First-principles data

Q: What does DFT (PBE) give for trigonal Al3P2As in #156?
A: The B0 is 77 GPa.

Task: estimate the PET-OMat-S (machine-learned potential) result for tetragonal Fe3Co3Pb2C2 in #115.
Answer: B0 124 GPa

Task: estimate the EAM (force field) result for trigonal Fe3Co2Pd in #164.
Answer: B0 185 GPa

Task: estimate the DFT-LDA result for Pd2NCl in P-4m2.
Answer: B0 136 GPa

Q: What does MACE-MPA-0 (machine-learned potential) give for orthorhombic Ag12Sn3Sb in #25?
A: The B0 is 65 GPa.

Task: estimate the SevenNet-l3i5 (machine-learned potential) result for orthorhombic Ti2TaNbAl12 in #47.
Answer: B0 124 GPa

Q: What does PET-OMat-S (machine-learned potential) give for hexagonal Mn2Mo in #194?
A: The B0 is 258 GPa.

Task: estimate the PET-MAD-S 1.6 (machine-learned potential) result for monoclinic Sn3Ge3N8 in #6.
Answer: B0 110 GPa

Q: What does DFT (PBE) give for Ba3SrO4 in Pm-3m?
A: The B0 is 72 GPa.

Task: estimate the MACE-MPA-0 (machine-learned potential) result for monoclinic Sc2AlGa3N6 in #8.
Answer: B0 164 GPa

Q: What does DFT (PBE) give for trigonal CdZn3S2Se2 in #156?
A: The B0 is 57 GPa.

Task: estimate the SevenNet-0 (machine-learned potential) result for hexagonal HgSbTe2 in #187.
Answer: B0 31 GPa

Task: estimate the PET-OMAD-S (machine-learned potential) result for tetragonal TiW2 in #139.
Answer: B0 207 GPa

Q: What does DFT (PBE) give for trigonal PdMn2 in #164 (remark: not the ground state)?
A: The B0 is 94 GPa.

Q: What does DFT (PBEsol) give for antifluorite Ca2Sn?
A: The B0 is 33 GPa.

Task: estimate the MACE-MPA-0 (machine-learned potential) result for trigonal PtNiSi in #156.
Answer: B0 166 GPa